Computed values

Q: What does HISS give for Ca6Sc2O (Fm-3m)?
A: The bulk modulus is 30 GPa.

Q: What does GGA-PBEsol give for VNi6Ge6 (P6/mmm, #191) (at the lattice parameters of HfNi6Ge6)?
A: The bulk modulus is 147 GPa.